Calculated properties

Formula, Space group, Functional, Volume per atom [Å³/atom]
Ga3AsSb2, P3m1, PET-OMAD-S (machine-learned potential), 26.6
Ca3Al, P-6m2, r2SCAN, 36.1